Computed values

Formula	Symmetry	Functional	Remark	Calculated E_gap [eV]
SmPtSn	P-62m	GGA-PBE	4f levels left out	0.00
Zr5Mg2O12	P-1, no. 2	GGA-PBE	-	4.00
Ti2Al2O7	Cm, no. 8	r²SCAN	-	3.08
vacancy-ordered double perovskite HfCs2Br6	-	HSE	-	4.38
NaB2	P6/mmm	GGA-PBE	-	0.00
BiSnPd	F-43m, no. 216	r²SCAN	-	0.00
Ca3K2Ge8	R-3m, no. 166	HSE	-	1.19
MoSrRa2O6	P63mc, no. 186	HSE	-	3.83
ReN2Cl4	I4/m, no. 87	r2SCAN+rVV10	-	0.00
Pd5Au2Tl	P4/mmm	r²SCAN	-	0.00
RuTiO4	Pbcn, no. 60	r2SCAN+U	-	0.34
P2SeSBr4	P1	r2SCAN+D4	-	2.52
AuNa3O3	P42/mnm, no. 136	DD-r2SCANH with spin-orbit coupling	-	4.96
Nb2O3I4	P21/m, no. 11	r2SCAN+rVV10	-	0.46
Al3PSe3	Cm, no. 8	r²SCAN	-	1.55
infinite-layer NiLaO2	-	r²SCAN	-	0.00